Simulation summary

C1 Hf5 N4 [R-3m], +0.75% strain applied along the [1-100] axis
functional: PET-MAD-S 1.6 (machine-learned potential)
strain-induced change in total energy: 0.558 meV/atom
uniaxial normal stress (compression negative): 2.167 GPa

K1 La1 O6 Ru2 [P4/mmm], under uniaxial strain of +2.4% in the [001] direction, other dimensions fixed
functional: SevenNet-0 (machine-learned potential)
strain-induced change in total energy: 5.315 meV/atom
uniaxial normal stress (compression negative): 5.474 GPa

Ag1 Bi2 Co1 Y2 [R3m], under biaxial strain of -1% in the (0001) plane
functional: GGA-PBEsol
strain-induced change in total energy: 2.228 meV/atom
average in-plane stress (σxx + σyy)/2 (tensile > 0): -1.503 GPa

C2 Hf1 Zr1 [P4/mmm], +0.5% strain applied along the [001] axis
functional: SevenNet-0 (machine-learned potential)
strain-induced change in total energy: 0.483 meV/atom
uniaxial normal stress (compression negative): 2.380 GPa

NaCl-type thallous iodide, +1% biaxial strain parallel to (001), zero out-of-plane strain
functional: PET-OMat-S (machine-learned potential)
strain-induced change in total energy: 0.967 meV/atom
average in-plane stress (σxx + σyy)/2 (tensile > 0): 0.332 GPa

Fe5 Ni3 [Cmmm], under biaxial strain of -1.2% in the (100) plane
functional: SevenNet-l3i5 (machine-learned potential)
strain-induced change in total energy: 3.256 meV/atom
average in-plane stress (σxx + σyy)/2 (tensile > 0): -3.733 GPa

Al5 Ga1 In2 N8 [P3m1], under biaxial strain of +0.8% in the (0001) plane
functional: PET-MAD-S 1.6 (machine-learned potential)
strain-induced change in total energy: 1.769 meV/atom
average in-plane stress (σxx + σyy)/2 (tensile > 0): 2.981 GPa

Co1 Fe1 Ni2 [Pmm2], under biaxial strain of +2.4% in the (100) plane
functional: MEAM (force field)
strain-induced change in total energy: 10.69 meV/atom
average in-plane stress (σxx + σyy)/2 (tensile > 0): 6.088 GPa

F6 In1 Y1 [P4/mmm], under biaxial strain of -0.75% in the (110) plane
functional: r²SCAN
strain-induced change in total energy: 0.917 meV/atom
average in-plane stress (σxx + σyy)/2 (tensile > 0): -1.033 GPa

Nb1 Pd1 Se6 Ta1, sheet, in-plane strain: +2.4%, biaxial
functional: PET-OMat-S (machine-learned potential)
strain-induced change in total energy: 10.76 meV/atom
mean normal membrane stress (tension positive): 1.939 N/m

Ge3 Si2 Sn3 [Pmm2], -1% strain applied along the [010] axis
functional: PBE+D3(BJ)
strain-induced change in total energy: 0.822 meV/atom
uniaxial normal stress (compression negative): -0.988 GPa

SnSi7C8 [Pm], +6.75% shear strain between [010] and [001]
functional: PET-MAD-S 1.6 (machine-learned potential)
strain-induced change in total energy: 21.15 meV/atom
σ_shear: 9.219 GPa